DFT results

the reaction Rh(EtCp)(chd)* → Rh(cyclo[C(CHCH3)CHCHCHCH])(chd)* + H* on Rh(111) precovered with 7.6 CO per nm², 1.57 nm² cell, chd: 1,3-cyclohexadiene
functional: harmonic transition-state theory on optB88-vdW//rev-vdW-DF2
remark: the same calculation in rev-vdW-DF2 missed its lab check on clean surfaces' barriers; any barrier to entering the layer is left out; may be too fast, as any rise to the separated fragments isn't counted
log10 of the reactive sticking coefficient at 300 °C, neglecting site blocking by the layer: 0.0

the reaction HCOOH* → COOH* + H* on Ir(111) precovered with 1.9 (Cp) per nm², 1.61 nm² cell
functional: harmonic transition-state theory on RPBE//rev-vdW-DF2
remark: the layer has a lower arrangement that the search missed; any barrier to entering the layer is left out
log10 of the reactive sticking coefficient at 300 °C, neglecting site blocking by the layer: -8.7

the reaction Ru(EtCp)2* → Ru(EtCp)* + (EtCp)* on Ru(10-15) precovered with 5.9 NH per nm², 1.69 nm² cell
functional: harmonic transition-state theory on RPBE//rev-vdW-DF2
remark: the barrier may be too high, as the path starts above the reactants' lowest state; the layer rearranges into a higher form than its reference, and a lower one may exist; the search may have missed a lower arrangement of the layer; may be too fast, as any rise to the separated fragments isn't counted
log10 of the reactive sticking coefficient at 300 °C, neglecting site blocking by the layer: -23.9

bond-breaking step CH3OH* → CH2OH* + hydrogen adatom on molybdenum (110) with a preadsorbed C6H6 density of 1.7 nm⁻², surface cell area 1.75 nm²
functional: harmonic transition-state theory on rev-vdW-DF2
remark: this method missed its lab check on clean surfaces' barriers; any barrier to entering the layer is left out
log10 of the reactive sticking coefficient at 300 °C, neglecting site blocking by the layer: -2.4